DFT results

Q: What does r²SCAN give for a (101)-oriented surface of tetragonal Fe2Ni (space group I4/mmm)?
A: The surface energy is 2.6 J/m².

Task: estimate the r²SCAN+rVV10 result for La2O2Se (space group P-3m1).
Answer: formation energy -3.4 eV per atom